{"formula": "C₇H₆O₄S", "sg": "P2₁/c", "xc": "r2SCAN+rVV10", "main component Vzz of the EFG tensor at S [×10²¹ V/m²]": 16.0, "ηQ(S)": 0.44, "S quadrupolar coupling constant CQ (absolute value) [MHz]": 26.8, "highest nuclear quadrupole resonance frequency of sulfur [MHz]": 13.8}
{"formula": "FeMn₇Ca₅Sr₃O₂₄", "sg": "Cm", "xc": "r2SCAN+U", "main component Vzz of the EFG tensor at Fe [×10²¹ V/m²]": 0.49, "ηQ(Fe)": 0.26}
{"formula": "Pd5SiBi", "sg": "P4/mmm", "xc": "r2SCAN", "main component Vzz of the EFG tensor at Si [×10²¹ V/m²]": -0.06, "ηQ(Si)": 0.00, "main component Vzz of the EFG tensor at Bi [×10²¹ V/m²]": 15.8, "ηQ(Bi)": 0.00, "Bi quadrupolar coupling constant CQ (absolute value) [MHz]": 161, "highest nuclear quadrupole resonance frequency of bismuth [MHz]": 26.8}
{"formula": "Hf₂CTe", "sg": "P6₃/mmc", "xc": "r2SCAN", "main component Vzz of the EFG tensor at Hf [×10²¹ V/m²]": 8.08, "ηQ(Hf)": 0.00, "Hf quadrupolar coupling constant CQ (absolute value) [MHz]": 659, "highest nuclear quadrupole resonance frequency of hafnium [MHz]": 141, "main component Vzz of the EFG tensor at C [×10²¹ V/m²]": 0.07, "ηQ(C)": 0.00}
{"formula": "IrLa₂Te", "sg": "R3m", "xc": "r2SCAN+rVV10", "main component Vzz of the EFG tensor at Te [×10²¹ V/m²]": 9.55, "ηQ(Te)": 0.00}
{"formula": "Al₃CuHf₃Si₂", "sg": "P6̄2m", "xc": "r2SCAN", "main component Vzz of the EFG tensor at Si [×10²¹ V/m²]": -1.82, "ηQ(Si)": 0.00}
{"formula": "IrLaSiN", "sg": "P4/nmm", "xc": "r2SCAN", "main component Vzz of the EFG tensor at La [×10²¹ V/m²]": -16.0, "ηQ(La)": 0.00, "La quadrupolar coupling constant CQ (absolute value) [MHz]": 79.9, "highest nuclear quadrupole resonance frequency of lanthanum [MHz]": 17.1, "main component Vzz of the EFG tensor at Si [×10²¹ V/m²]": -1.75, "ηQ(Si)": 0.00}
{"formula": "Sn₂Al₃MnSc₃", "sg": "P6̄2m", "xc": "r2SCAN", "main component Vzz of the EFG tensor at Sn [×10²¹ V/m²]": -9.25, "ηQ(Sn)": 0.00}
{"formula": "Bi₄AgLa₂", "sg": "P4̄m2", "xc": "r2SCAN+rVV10", "main component Vzz of the EFG tensor at La [×10²¹ V/m²]": 2.40, "ηQ(La)": 0.42, "La quadrupolar coupling constant CQ (absolute value) [MHz]": 11.9, "highest nuclear quadrupole resonance frequency of lanthanum [MHz]": 2.51, "main component Vzz of the EFG tensor at Ag [×10²¹ V/m²]": 1.81, "ηQ(Ag)": 0.00}
{"formula": "La3AuGeSe7", "sg": "P63", "xc": "r2SCAN+rVV10", "main component Vzz of the EFG tensor at La [×10²¹ V/m²]": -6.66, "ηQ(La)": 0.84, "La quadrupolar coupling constant CQ (absolute value) [MHz]": 33.1, "highest nuclear quadrupole resonance frequency of lanthanum [MHz]": 6.57, "main component Vzz of the EFG tensor at Ge [×10²¹ V/m²]": -1.85, "ηQ(Ge)": 0.00}
{"formula": "MoCoNi4", "sg": "C2/m", "xc": "r2SCAN", "main component Vzz of the EFG tensor at Mo [×10²¹ V/m²]": 3.52, "ηQ(Mo)": 0.95, "Mo quadrupolar coupling constant CQ (absolute value) [MHz]": 1.87, "highest nuclear quadrupole resonance frequency of molybdenum [MHz]": 0.499, "main component Vzz of the EFG tensor at Co [×10²¹ V/m²]": 2.26, "ηQ(Co)": 0.79}
{"formula": "Zn₂Mg₆Ca", "sg": "P4/mmm", "xc": "r2SCAN", "main component Vzz of the EFG tensor at Ca [×10²¹ V/m²]": 0.65, "ηQ(Ca)": 0.00, "Ca quadrupolar coupling constant CQ (absolute value) [MHz]": 0.643, "highest nuclear quadrupole resonance frequency of calcium [MHz]": 0.138, "main component Vzz of the EFG tensor at Zn [×10²¹ V/m²]": -2.01, "ηQ(Zn)": 0.00}